First-principles data

rhombohedral K$_5$Cl$_4$Br (R-3m) by DFT-PBE => unit cell dimension a 4.557 Å, c-axis lattice parameter 55.87 Å
α-quartz silica(0001), film thickness 9.1 Å by DFT-PBE (remark: doubtful: it includes the strain energy of another functional's geometry) => surface energy γ 2.19 J m⁻²; vs measured: SiO2 (quartz, P3121): mean surface energy 0.78 J/m² (powder)
Ag (Cmcm) by DFT-r2SCAN => DOS within ~0.4 eV of E$_F$ 0.262 states/eV per atom
CsI (Fm-3m), (001) surface, 15.6 Å film by HSE06+D3(BJ) => theoretical energy band gap 4.82 eV; vs measured: bulk CsI (Pm-3m): band gap 6.4 eV (host lattice of activated phosphor)
C40 tantalum disilicide(0001), film thickness 4.4 Å by DFT-r2SCAN (remark: doubtful: it includes the strain energy of another functional's geometry) => surface energy γ 2.31 J m⁻²
rhombohedral KLiBi$_2$O$_6$ (R32) by DFT-PBEsol => V/N 13.6 A^3/atom
WSi$_2$ (tungsten disilicide), (001) thin film, ~12 Å thick, outermost Si replaced by Ge by SCAN => E$_{vac}$ − E$_F$ 4.65 eV
monoclinic WMo (P2$_1$/m) by DFT-PBE => unit cell dimension a 2.747 Å, unit-cell parameter b 4.480 Å, c-axis lattice parameter 5.263 Å, crystal density 14.57 g/cc, average nearest-neighbor distance 2.743 Å, cell angle beta (conventional cell) 100.0 deg
hexagonal Ta$_2$NbN$_3$ (P-62c) by DFT-PBEsol (remark: without LO-TO splitting) => highest-frequency Γ mode without LO–TO splitting 687 cm⁻¹
rhombohedral KNaI$_2$ (R-3m) by DFT (LDA) => E$_f$ -1.79 eV atom⁻¹
orthorhombic SnSi$_2$Ge$_3$ (Cmc2$_1$) by DFT-PBEsol => V/N 23.3 A^3/atom
Sn2S2SeTe (P3m1), Ga substituting for Sn (next to 3 S and 3 Te), under +1% of biaxial strain in the (0001) plane (on the ordered crystal's own axes), 25% Ga by PBE+D2 => DOS within ~0.4 eV of E$_F$ 0.253 states/eV per atom
monoclinic Al$_6$AsP$_5$ (Cm) by PET-OMat-S (machine-learned potential) => longitudinal wave speed c$_L$ in a polycrystal 7.446 km s⁻¹, v$_t$ (polycrystal) 4.240 km s⁻¹, θ$_D$ from elastic constants 506.3 K
monoclinic Ge$_2$BiSbTe$_5$(010) (Cm), film thickness 9.1 Å by WC => electron affinity 4.36 eV
wurtzite MgO (P63mc), neutral O interstitial, 36-atom cell, Mg-rich by DFT-r2SCAN (remark: doubtful: it includes the strain energy of another functional's geometry) => formation enthalpy 7.04 eV
fluorite-type lutetium dihydride(110) (Fm-3m), film thickness 7.0 Å by DFT-PBEsol => DOS within ~0.2 eV of E$_F$ 0.240 states/eV per atom
cubic nickel diarsenide by PET-OMat-S (machine-learned potential) => K$_0$ 117 GPa
hexagonal WSiC$_2$(11-20) (P6$_3$mc), film thickness 6.2 Å by DFT-PBE => DOS within ~0.2 eV of E$_F$ 0.385 states/eV per atom
trigonal Ta$_3$NbSi$_4$C$_8$ (P3m1), neutral Ta monovacancy (site 1 of 3), 48-atom host supercell, chemical potentials taken from the elemental phases by DFT-PBE => formation enthalpy 4.20 eV
zincblende indium antimonide(110), film thickness 9.1 Å by DFT (LDA) => valence band maximum below the vacuum level 4.73 eV; vs measured: ionisation energy 4.84 eV (single crystal, (110) face, 1x1 surface)
orthorhombic Ta$_5$NbN$_6$ (Pmm2), neutral Nb on the Ta site (site 1 of 3), 24-atom host supercell, chemical potentials taken from the elemental phases by PET-OMat-S (machine-learned potential) => formation enthalpy 0.09 eV
orthorhombic CoAuSi$_2$ (Pmn2$_1$) by DFT-PBE => E$_f$ -0.11 eV atom⁻¹
trigonal Ge$_3$Si (P3m1), neutral Ge monovacancy (site 6 of 6), simulation box of 32 atoms by MS2 => theoretical HOMO-LUMO energy gap ΔE$_{HL}$ 0.000 eV
RuTe$_2$ (ruthenium ditelluride), (010) thin film, ~13 Å thick, outermost Te replaced by Se by DFT-PBEsol => valence band maximum below the vacuum level 4.89 eV